Simulation summary

the reaction CHCCHC* → 2 CHC* on Ru(10-15) by RPBE//rev-vdW-DF2 -> reaction barrier measured from the adsorbed reactant 1.14 eV
the reaction SiH2N(CH3)2* → SiHN(CH3)2* + H* on Mo(110) by RPBE//rev-vdW-DF2 -> reaction barrier measured from the adsorbed reactant 0.20 eV